Relaxed structures from a DFT study of Pt on Si's site near the interface of pseudomorphic Si0.75Ge0.25 on Si(001)

They can include metastable forms and reference structures, such as a clean host or a free molecule. Learned potentials proposed many of the starting structures, and made any amorphous part.

A periodic cell (Ge30PtSi209, charge +1, net moment 1 μB), relaxed in r2SCAN:
240
Lattice="12.174 0 0 0 12.174 0 0 0 32.9198" pbc="T T T"
Si 7.912 0.599 0.692
Si 11.56 1.854 0.697
Si 3.036 3.032 0.715
Si 6.679 4.287 0.694
Ge 10.342 5.475 0.718
Si 1.827 6.684 0.713
Si 5.468 7.926 0.71
Ge 9.119 9.134 0.716
Ge 0.626 10.309 0.695
Si 4.267 11.565 0.719
Ge 0.013 0.025 2.091
Si 3.659 1.215 2.084
Ge 7.31 2.443 2.087
Si 10.968 3.633 2.109
Si 2.408 4.851 2.066
Si 6.106 6.109 2.06
Si 9.751 7.309 2.123
Si 1.23 8.48 2.111
Si 4.857 9.738 2.091
Si 8.473 10.977 2.091
Ge 4.251 5.495 3.443
Si 7.913 6.709 3.442
Si 1.865 0.608 3.47
Si 5.471 1.796 3.465
Si 9.163 3.028 3.48
Si 0.605 4.273 3.463
Si 11.582 7.893 3.479
Si 3.041 9.133 3.47
Si 6.672 10.351 3.466
Ge 10.308 11.566 3.499
Si 6.092 0.002 4.843
Si 3.615 7.317 4.846
Si 7.299 8.516 4.797
Si 10.976 9.709 4.832
Si 2.469 10.972 4.828
Si 9.724 1.242 4.895
Ge 1.215 2.432 4.87
Ge 4.873 3.625 4.88
Ge 8.536 4.877 4.857
Si 0.008 6.076 4.859
Si 7.893 0.638 6.226
Si 1.827 6.679 6.229
Ge 5.484 7.88 6.21
Ge 9.14 9.08 6.207
Ge 0.624 10.364 6.226
Si 4.266 11.611 6.205
Si 11.541 1.822 6.27
Si 3.036 3.045 6.286
Si 6.712 4.25 6.266
Si 10.387 5.462 6.254
Si 0.006 0.025 7.643
Si 3.663 1.221 7.623
Si 7.311 2.436 7.624
Si 10.967 3.646 7.638
Si 2.435 4.872 7.627
Si 6.086 6.048 7.631
Si 9.729 7.247 7.62
Si 1.215 8.496 7.586
Ge 4.889 9.783 7.602
Ge 8.546 10.976 7.618
Si 1.84 0.624 8.991
Si 5.485 1.849 8.985
Si 9.138 3.024 8.997
Si 0.621 4.26 9.004
Si 4.267 5.437 8.993
Si 7.913 6.645 8.977
Ge 11.562 7.911 9.003
Ge 3.014 9.139 9.001
Si 6.719 10.352 9.003
Si 10.385 11.573 9.027
Ge 6.131 0.022 10.381
Si 9.744 1.21 10.377
Si 1.261 2.446 10.363
Si 4.873 3.636 10.389
Si 8.502 4.837 10.35
Si 0.036 6.072 10.383
Ge 3.668 7.264 10.407
Ge 7.324 8.501 10.376
Si 10.962 9.757 10.41
Si 2.387 10.982 10.374
Si 6.707 4.245 11.744
Ge 10.333 5.503 11.734
Si 7.966 0.621 11.795
Ge 11.604 1.797 11.757
Si 3.049 3.04 11.767
Si 1.819 6.668 11.79
Si 5.509 7.868 11.79
Si 9.148 9.155 11.779
Si 0.616 10.337 11.767
Ge 4.231 11.575 11.759
Si 7.335 2.449 13.128
Si 2.46 4.86 13.148
Si 6.125 6.054 13.14
Si 9.711 7.331 13.138
Si 1.25 8.52 13.121
Si 3.619 1.223 13.161
Ge 10.969 3.665 13.188
Ge 4.89 9.71 13.174
Si 8.542 10.959 13.162
Si 0.019 12.124 13.169
Si 1.826 0.555 14.535
Ge 5.488 1.823 14.523
Si 9.105 3.072 14.541
Si 0.669 4.261 14.536
Si 4.299 5.452 14.496
Si 7.922 6.696 14.524
Ge 11.568 7.942 14.507
Si 3.031 9.098 14.544
Si 6.735 10.353 14.548
Si 10.369 11.552 14.53
Ge 9.722 1.215 15.912
Ge 1.237 2.409 15.924
Si 4.889 3.675 15.916
Si 8.53 4.89 15.911
Si 3.715 7.279 15.859
Si 7.324 8.519 15.892
Si 10.953 9.745 15.942
Si 2.434 10.904 15.931
Si 6.09 12.148 15.918
Ge 0.039 6.096 15.954
Si 7.878 0.596 17.302
Si 11.558 1.822 17.309
Si 3.088 3.048 17.288
Si 6.71 4.274 17.277
Si 10.343 5.471 17.304
Si 1.957 6.71 17.28
Si 5.502 7.91 17.255
Si 9.123 9.13 17.28
Si 0.604 10.321 17.33
Si 4.255 11.556 17.27
Si 3.66 1.21 18.643
Si 7.297 2.441 18.643
Si 6.094 6.094 18.635
Si 9.732 7.312 18.642
Pt 1.188 8.456 18.643
Si 4.864 9.724 18.615
Si 8.501 10.948 18.647
Si 10.95 3.648 18.664
Si 2.458 4.865 18.661
Si 12.161 12.16 18.673
Si 1.823 0.62 20.001
Si 5.476 1.827 20.008
Si 9.117 3.046 20.013
Si 0.607 4.281 20
Si 4.279 5.476 20.01
Si 7.905 6.703 20.015
Si 11.518 7.988 20.029
Si 3.02 9.115 19.955
Si 6.677 10.341 20.011
Si 10.317 11.571 20.017
Si 0.005 6.119 21.347
Si 2.402 10.943 21.339
Si 9.719 1.225 21.375
Si 1.21 2.449 21.364
Si 4.871 3.649 21.373
Si 8.514 4.876 21.368
Si 3.628 7.297 21.351
Si 7.287 8.524 21.372
Si 10.908 9.771 21.408
Si 6.073 12.171 21.365
Si 7.896 0.608 22.734
Si 11.556 1.833 22.723
Si 3.035 3.052 22.725
Si 6.691 4.265 22.734
Si 10.34 5.497 22.717
Si 1.814 6.707 22.73
Si 5.459 7.925 22.724
Si 0.592 10.353 22.732
Si 4.243 11.556 22.713
Si 9.089 9.139 22.76
Si 12.163 0.011 24.091
Si 3.633 1.216 24.078
Si 7.293 2.437 24.092
Si 10.953 3.664 24.081
Si 2.424 4.875 24.088
Si 6.069 6.091 24.084
Si 9.727 7.309 24.094
Si 1.205 8.53 24.093
Si 4.852 9.744 24.088
Si 8.498 10.97 24.11
Si 5.463 1.823 25.443
Si 9.123 3.05 25.445
Si 0.599 4.269 25.449
Si 4.248 5.483 25.449
Si 7.898 6.698 25.449
Si 1.815 0.616 25.451
Si 11.554 7.919 25.454
Si 3.03 9.137 25.453
Si 6.673 10.353 25.46
Si 10.338 11.572 25.454
Si 6.068 0.006 26.817
Si 9.733 1.227 26.813
Si 1.209 2.443 26.811
Si 4.857 3.652 26.804
Si 8.507 4.869 26.809
Si 12.163 6.092 26.814
Si 3.642 7.309 26.809
Si 7.294 8.524 26.811
Si 10.948 9.745 26.814
Si 2.425 10.965 26.812
Si 7.902 0.614 28.169
Si 11.56 1.834 28.175
Si 3.037 3.049 28.172
Si 6.682 4.256 28.169
Si 10.335 5.478 28.17
Si 1.819 6.701 28.172
Si 5.469 7.912 28.168
Si 9.121 9.135 28.172
Si 0.603 10.353 28.172
Si 4.247 11.571 28.179
Si 12.172 0.006 29.532
Si 3.643 1.226 29.539
Si 7.292 2.434 29.536
Si 10.949 3.657 29.54
Si 2.43 4.876 29.532
Si 6.072 6.084 29.529
Si 9.727 7.304 29.528
Si 1.215 8.528 29.533
Si 4.866 9.738 29.527
Si 8.514 10.964 29.533
Si 1.821 0.612 30.9
Si 5.469 1.828 30.906
Si 9.119 3.041 30.895
Si 0.61 4.267 30.895
Si 4.251 5.481 30.902
Si 7.897 6.696 30.886
Si 11.558 7.909 30.881
Si 3.048 9.127 30.893
Si 6.686 10.351 30.891
Si 10.346 11.575 30.889
Si 8.492 4.868 32.242
Si 0.015 6.099 32.25
Si 7.272 8.516 32.245
Si 10.95 9.737 32.225
Si 2.469 10.962 32.245
Si 9.738 1.22 32.263
Si 1.215 2.44 32.26
Si 4.854 3.655 32.268
Si 3.647 7.305 32.27
Si 6.083 12.172 32.263

A periodic cell (Ge30PtSi209, net moment 2 μB), relaxed in r2SCAN:
240
Lattice="12.174 0 0 0 12.174 0 0 0 32.9198" pbc="T T T"
Si 7.913 0.598 0.691
Si 11.561 1.852 0.696
Si 3.036 3.031 0.714
Si 6.678 4.285 0.693
Ge 10.341 5.474 0.717
Si 1.827 6.683 0.711
Si 5.467 7.924 0.709
Ge 9.118 9.133 0.715
Ge 0.626 10.308 0.694
Si 4.267 11.563 0.718
Ge 0.013 0.025 2.091
Si 3.66 1.215 2.084
Ge 7.31 2.443 2.086
Si 10.968 3.634 2.108
Si 2.407 4.851 2.065
Si 6.106 6.109 2.059
Si 9.751 7.309 2.122
Si 1.231 8.481 2.111
Si 4.858 9.738 2.091
Si 8.474 10.978 2.09
Ge 4.25 5.499 3.442
Si 7.912 6.713 3.442
Si 1.864 0.611 3.47
Si 5.471 1.8 3.465
Si 9.163 3.032 3.479
Si 0.603 4.277 3.462
Si 11.581 7.897 3.479
Si 3.041 9.137 3.469
Si 6.672 10.355 3.465
Ge 10.307 11.57 3.499
Si 6.091 0.006 4.844
Si 3.616 7.322 4.845
Si 7.3 8.522 4.796
Si 10.977 9.713 4.833
Si 2.469 10.977 4.829
Si 9.723 1.247 4.896
Ge 1.213 2.438 4.87
Ge 4.873 3.63 4.879
Ge 8.535 4.882 4.856
Si 0.007 6.081 4.859
Si 7.891 0.645 6.227
Si 1.826 6.688 6.228
Ge 5.484 7.89 6.208
Ge 9.14 9.088 6.208
Ge 0.623 10.372 6.227
Si 4.265 11.619 6.205
Si 11.539 1.83 6.272
Si 3.033 3.054 6.285
Si 6.711 4.258 6.265
Si 10.385 5.471 6.254
Si 0.005 0.034 7.646
Si 3.66 1.232 7.622
Si 7.309 2.446 7.624
Si 10.964 3.657 7.639
Si 2.434 4.884 7.625
Si 6.088 6.061 7.627
Si 9.729 7.256 7.622
Si 1.215 8.505 7.587
Ge 4.888 9.791 7.604
Ge 8.546 10.985 7.62
Si 1.838 0.638 8.994
Si 5.48 1.863 8.982
Si 9.134 3.038 8.997
Si 0.619 4.274 9.002
Si 4.268 5.456 8.988
Si 7.912 6.657 8.979
Ge 11.561 7.923 9.005
Ge 3.012 9.152 9.003
Si 6.718 10.363 9.005
Si 10.383 11.587 9.031
Ge 6.122 0.037 10.376
Si 9.741 1.228 10.377
Si 1.26 2.464 10.362
Si 4.875 3.659 10.381
Si 8.499 4.851 10.356
Si 0.034 6.084 10.387
Ge 3.667 7.277 10.409
Ge 7.323 8.512 10.38
Si 10.96 9.77 10.413
Si 2.385 10.995 10.377
Si 6.7 4.263 11.749
Ge 10.332 5.518 11.74
Si 7.955 0.64 11.786
Ge 11.601 1.819 11.757
Si 3.053 3.071 11.756
Si 1.817 6.685 11.793
Si 5.507 7.882 11.795
Si 9.146 9.168 11.782
Si 0.614 10.353 11.77
Ge 4.229 11.588 11.764
Si 3.623 1.259 13.14
Si 7.332 2.465 13.129
Si 9.713 7.346 13.145
Si 1.247 8.535 13.126
Si 8.53 10.982 13.148
Ge 10.973 3.685 13.198
Si 2.458 4.879 13.153
Si 6.115 6.069 13.151
Ge 4.885 9.72 13.183
Si 0.017 12.149 13.162
Si 1.838 0.597 14.504
Ge 5.485 1.835 14.525
Si 9.103 3.087 14.542
Si 4.286 5.476 14.515
Si 7.921 6.71 14.527
Ge 11.567 7.962 14.518
Si 6.737 10.363 14.55
Si 10.353 11.574 14.509
Si 0.67 4.293 14.552
Si 3.025 9.115 14.553
Ge 9.72 1.23 15.909
Ge 1.235 2.429 15.921
Si 4.883 3.685 15.921
Si 8.529 4.902 15.914
Si 3.687 7.296 15.89
Si 7.331 8.53 15.901
Si 10.947 9.791 15.917
Si 2.429 10.961 15.887
Si 6.084 12.154 15.922
Ge 0.049 6.129 15.979
Si 7.88 0.598 17.3
Si 11.554 1.845 17.309
Si 3.087 3.046 17.297
Si 6.709 4.277 17.279
Si 10.34 5.489 17.307
Si 5.504 7.913 17.255
Si 9.143 9.138 17.279
Si 0.611 10.382 17.256
Si 4.247 11.548 17.264
Si 1.945 6.743 17.355
Si 12.158 0.003 18.641
Si 3.659 1.201 18.64
Si 7.298 2.44 18.642
Si 6.095 6.095 18.641
Pt 1.159 8.539 18.615
Si 4.844 9.713 18.621
Si 8.503 10.946 18.647
Si 10.948 3.665 18.662
Si 2.458 4.863 18.663
Si 9.755 7.325 18.655
Si 3.002 9.051 19.947
Si 1.818 0.598 19.991
Si 5.477 1.815 20.006
Si 9.122 3.038 20.011
Si 0.61 4.268 20.009
Si 4.281 5.464 20.017
Si 7.918 6.699 20.01
Si 11.574 7.922 20.047
Si 6.672 10.329 20.002
Si 10.335 11.552 20.004
Si 2.399 10.909 21.317
Si 9.726 1.205 21.365
Si 1.21 2.427 21.358
Si 4.873 3.635 21.373
Si 8.516 4.866 21.369
Si 12.161 6.081 21.382
Si 3.641 7.283 21.365
Si 7.288 8.514 21.371
Si 10.926 9.736 21.384
Si 6.075 12.157 21.36
Si 7.901 0.593 22.727
Si 11.557 1.815 22.722
Si 3.034 3.034 22.722
Si 6.694 4.25 22.733
Si 10.337 5.461 22.739
Si 1.817 6.684 22.732
Si 5.467 7.903 22.73
Si 9.104 9.125 22.744
Si 0.593 10.336 22.722
Si 4.237 11.534 22.697
Si 3.634 1.195 24.068
Si 7.297 2.42 24.089
Si 10.946 3.634 24.094
Si 2.426 4.857 24.09
Si 6.078 6.075 24.09
Si 9.728 7.294 24.09
Si 1.208 8.514 24.087
Si 4.854 9.73 24.082
Si 8.504 10.951 24.101
Si 12.166 12.165 24.084
Si 1.816 0.601 25.445
Si 5.463 1.807 25.436
Si 0.599 4.251 25.45
Si 4.252 5.467 25.449
Si 11.555 7.905 25.449
Si 3.032 9.124 25.447
Si 9.121 3.025 25.454
Si 7.904 6.684 25.452
Si 6.677 10.341 25.453
Si 10.34 11.557 25.45
Si 9.732 1.206 26.818
Si 1.211 2.428 26.81
Si 4.86 3.636 26.801
Si 8.512 4.855 26.811
Si 12.165 6.079 26.811
Si 3.644 7.297 26.805
Si 7.295 8.513 26.808
Si 10.949 9.732 26.811
Si 2.427 10.952 26.808
Si 6.071 12.166 26.812
Si 7.9 0.599 28.171
Si 11.561 1.822 28.175
Si 3.038 3.037 28.17
Si 6.683 4.245 28.168
Si 10.338 5.467 28.17
Si 1.82 6.691 28.168
Si 5.47 7.902 28.165
Si 9.121 9.126 28.17
Si 0.603 10.343 28.169
Si 4.248 11.561 28.175
Si 3.646 1.216 29.537
Si 7.293 2.424 29.535
Si 10.952 3.647 29.539
Si 2.432 4.867 29.529
Si 6.072 6.075 29.526
Si 9.727 7.295 29.526
Si 1.215 8.519 29.53
Si 4.866 9.729 29.525
Si 8.514 10.952 29.534
Si 0 12.169 29.531
Si 1.822 0.605 30.898
Si 5.469 1.822 30.905
Si 9.12 3.035 30.894
Si 0.611 4.26 30.893
Si 4.251 5.475 30.9
Si 7.897 6.69 30.883
Si 11.558 7.904 30.879
Si 3.048 9.121 30.891
Si 6.685 10.344 30.891
Si 10.346 11.568 30.887
Si 8.493 4.863 32.24
Si 0.016 6.094 32.248
Si 7.272 8.51 32.244
Si 10.95 9.732 32.223
Si 2.47 10.957 32.244
Si 9.74 1.215 32.262
Si 1.217 2.435 32.258
Si 4.855 3.651 32.267
Si 3.647 7.301 32.269
Si 6.084 12.167 32.262

A periodic cell (Ge30PtSi209, charge -1, net moment 3 μB), relaxed in r2SCAN:
240
Lattice="12.174 0 0 0 12.174 0 0 0 32.9198" pbc="T T T"
Si 7.915 0.599 0.69
Si 11.563 1.854 0.696
Si 3.038 3.032 0.713
Si 6.68 4.287 0.692
Ge 10.344 5.476 0.716
Si 1.829 6.685 0.711
Si 5.469 7.925 0.708
Ge 9.121 9.135 0.716
Ge 0.628 10.309 0.693
Si 4.269 11.565 0.717
Ge 0.013 0.025 2.091
Si 3.659 1.215 2.083
Ge 7.309 2.443 2.086
Si 10.968 3.634 2.108
Si 2.407 4.851 2.065
Si 6.105 6.108 2.058
Si 9.75 7.309 2.122
Si 1.23 8.48 2.11
Si 4.857 9.738 2.09
Si 8.473 10.979 2.09
Ge 4.249 5.497 3.442
Si 7.911 6.71 3.441
Si 1.863 0.61 3.471
Si 5.469 1.797 3.465
Si 9.162 3.03 3.48
Si 0.603 4.275 3.463
Si 11.58 7.895 3.479
Si 3.04 9.135 3.469
Si 6.671 10.353 3.464
Ge 10.307 11.568 3.5
Si 6.088 0.003 4.843
Si 3.612 7.319 4.845
Si 7.295 8.517 4.794
Si 10.973 9.71 4.833
Si 2.466 10.973 4.829
Si 9.721 1.244 4.896
Ge 1.21 2.435 4.872
Ge 4.869 3.626 4.88
Ge 8.532 4.878 4.857
Si 0.004 6.078 4.86
Si 7.888 0.639 6.227
Si 1.822 6.683 6.229
Ge 5.48 7.886 6.209
Ge 9.135 9.08 6.207
Ge 0.62 10.366 6.228
Si 4.261 11.614 6.206
Si 11.535 1.825 6.273
Si 3.03 3.05 6.287
Si 6.707 4.253 6.266
Si 10.382 5.465 6.255
Si -0.001 0.027 7.647
Si 3.654 1.225 7.622
Si 7.304 2.439 7.624
Si 10.959 3.65 7.641
Si 2.429 4.878 7.628
Si 6.081 6.054 7.628
Si 9.723 7.249 7.624
Si 1.209 8.498 7.59
Ge 4.881 9.785 7.605
Ge 8.537 10.974 7.618
Si 1.833 0.629 8.995
Si 5.475 1.854 8.982
Si 9.127 3.03 8.999
Si 0.613 4.266 9.006
Si 4.263 5.448 8.991
Si 7.904 6.649 8.98
Ge 11.555 7.914 9.008
Ge 3.006 9.143 9.007
Si 6.71 10.354 9.006
Si 10.374 11.572 9.026
Ge 6.112 0.027 10.379
Si 9.73 1.209 10.369
Si 1.252 2.452 10.364
Si 4.869 3.648 10.382
Si 8.49 4.843 10.357
Si 0.025 6.075 10.391
Ge 3.659 7.268 10.414
Ge 7.314 8.503 10.383
Si 10.952 9.761 10.416
Si 2.378 10.986 10.381
Ge 11.588 1.792 11.746
Ge 10.32 5.508 11.743
Si 7.946 0.628 11.787
Si 3.047 3.058 11.758
Si 6.692 4.255 11.753
Si 1.808 6.674 11.799
Si 5.498 7.874 11.8
Si 9.137 9.158 11.785
Si 0.607 10.34 11.775
Ge 4.221 11.577 11.77
Si 3.611 1.246 13.147
Si 7.321 2.453 13.131
Si 1.237 8.523 13.134
Ge 10.955 3.653 13.177
Si 2.448 4.863 13.153
Si 6.1 6.059 13.157
Si 9.703 7.338 13.151
Ge 4.873 9.709 13.193
Si 8.523 10.973 13.152
Si 0.009 12.134 13.167
Si 1.831 0.574 14.517
Ge 5.475 1.828 14.529
Si 9.092 3.073 14.541
Si 0.645 4.254 14.521
Si 4.269 5.478 14.525
Si 7.906 6.704 14.531
Ge 11.555 7.945 14.526
Si 10.347 11.554 14.515
Si 3.015 9.102 14.565
Si 6.729 10.355 14.555
Ge 9.721 1.22 15.911
Ge 1.229 2.416 15.918
Si 4.87 3.68 15.921
Si 8.516 4.891 15.913
Ge 0.034 6.07 15.937
Si 3.646 7.282 15.913
Si 7.312 8.523 15.913
Si 10.955 9.781 15.931
Si 2.417 10.941 15.908
Si 6.079 12.148 15.928
Si 7.88 0.594 17.303
Si 11.555 1.835 17.316
Si 3.076 3.045 17.301
Si 6.695 4.276 17.278
Si 10.329 5.481 17.295
Si 1.854 6.728 17.328
Si 5.474 7.918 17.266
Si 9.136 9.13 17.279
Si 0.612 10.338 17.291
Si 4.247 11.539 17.273
Si 3.662 1.202 18.639
Si 7.297 2.441 18.641
Si 2.436 4.873 18.644
Si 6.076 6.095 18.641
Pt 1.221 8.537 18.646
Si 4.863 9.729 18.65
Si 0.006 12.166 18.638
Si 10.945 3.664 18.656
Si 9.743 7.313 18.655
Si 8.524 10.95 18.651
Si 1.829 0.603 20
Si 5.477 1.825 20.007
Si 9.123 3.04 20.009
Si 0.608 4.272 20.005
Si 4.253 5.486 20.008
Si 7.904 6.7 20
Si 11.587 7.919 19.984
Si 3.029 9.13 19.992
Si 6.697 10.343 20.003
Si 10.358 11.556 20.003
Si 9.738 1.208 21.361
Si 1.217 2.436 21.354
Si 4.868 3.657 21.363
Si 8.517 4.874 21.363
Si 12.164 6.1 21.359
Si 3.653 7.322 21.362
Si 7.301 8.521 21.37
Si 10.955 9.721 21.359
Si 2.448 10.951 21.36
Si 6.088 12.17 21.365
Si 7.914 0.604 22.726
Si 11.566 1.824 22.72
Si 3.04 3.048 22.721
Si 6.695 4.261 22.726
Si 10.347 5.474 22.725
Si 1.824 6.702 22.714
Si 5.479 7.91 22.731
Si 9.127 9.133 22.729
Si 0.61 10.347 22.711
Si 4.261 11.575 22.73
Si 3.654 1.227 24.088
Si 7.305 2.433 24.085
Si 10.953 3.647 24.086
Si 2.431 4.877 24.079
Si 6.091 6.087 24.091
Si 9.738 7.303 24.083
Si 1.216 8.525 24.08
Si 4.869 9.742 24.084
Si 8.516 10.955 24.093
Si 0 12.169 24.078
Si 1.824 0.612 25.442
Si 5.478 1.831 25.449
Si 9.13 3.037 25.449
Si 0.608 4.263 25.442
Si 4.259 5.479 25.443
Si 11.565 7.914 25.443
Si 3.041 9.134 25.442
Si 10.348 11.566 25.446
Si 7.918 6.692 25.451
Si 6.69 10.349 25.451
Si 6.081 0.002 26.81
Si 9.738 1.215 26.813
Si 1.216 2.438 26.806
Si 4.87 3.656 26.808
Si 8.522 4.864 26.811
Si 12.172 6.088 26.807
Si 3.651 7.307 26.801
Si 7.305 8.52 26.807
Si 10.956 9.739 26.806
Si 2.434 10.96 26.804
Si 7.908 0.607 28.171
Si 11.567 1.83 28.171
Si 3.044 3.046 28.168
Si 6.693 4.26 28.172
Si 10.347 5.474 28.17
Si 1.827 6.699 28.165
Si 5.478 7.91 28.163
Si 9.13 9.132 28.169
Si 0.61 10.35 28.165
Si 4.255 11.568 28.171
Si 0.004 0.002 29.527
Si 3.65 1.222 29.534
Si 7.298 2.432 29.534
Si 10.957 3.653 29.539
Si 2.436 4.874 29.527
Si 6.079 6.086 29.529
Si 9.734 7.301 29.525
Si 1.221 8.525 29.527
Si 4.871 9.736 29.522
Si 8.52 10.958 29.533
Si 1.826 0.61 30.895
Si 5.473 1.827 30.902
Si 9.124 3.04 30.893
Si 0.616 4.265 30.893
Si 4.256 5.48 30.898
Si 7.903 6.697 30.885
Si 11.564 7.909 30.878
Si 3.053 9.126 30.889
Si 6.69 10.349 30.889
Si 10.351 11.573 30.886
Si 8.495 4.867 32.24
Si 0.019 6.098 32.247
Si 7.275 8.515 32.245
Si 10.953 9.736 32.222
Si 2.472 10.96 32.242
Si 9.742 1.218 32.261
Si 1.219 2.438 32.257
Si 4.856 3.654 32.265
Si 3.649 7.304 32.267
Si 6.086 12.171 32.26
